Calculated properties

r²SCAN gives the (111) surface of rock-salt CdS [Fm-3m] (ending in half a plane of S over Cd) a surface energy of 0.67 J/m2.
r²SCAN gives the (100) facet of intermetallic BaIrZnGa₂ [No. 123] (a half layer of BaGa termination above IrZnGa) an outward displacement of the outermost Ba atoms relative to the slab centre of 0.01 Å and an outward displacement of the outermost Ga atoms relative to the slab centre of 0.01 Å.